Simulation summary

- tetragonal ZrCu [#129]: DFT-PBE (remark: doubtful: it includes the strain energy of another functional's geometry) ΔEf -0.1 eV atom⁻¹
- Cd3SeTe2 [P3m1]: GW (G0W0@PBE) calculated bandgap 1.0 eV
- monoclinic Hf₂Zr₃MoN₆ [#8]: DFT-PBE mean density of states in a window of roughly ±0.4 eV centred on EF 0.365 states/eV per atom
- monoclinic Ru₂Mo [#15]: PET-MAD-S 1.6 (machine-learned potential) volume per atom 14 Å^3/atom
- Li2PdIn [F-43m]: PW91 mean density of states in a window of roughly ±0.2 eV centred on EF 0.380 states/eV per atom, Fermi velocity averaged over the Fermi surface 8.720 10⁵ m/s
- VCoSi [F-43m]: DFT-PBEsol ΔEf -0.6 eV atom⁻¹
- trigonal ordered Ba₀.₅Sr₀.₅Si₂ [#164]: DFT-PBE C33 69.80 GPa, C44 44.72 GPa
- wurtzite SiC, shear strain of +2.25% between the [11̄00] and [0001] directions: DFT-PBEsol me* 0.35 m0 [measured: unstrained SiC (α, wurtzite, P63mc): electron mass 0.6 m_e]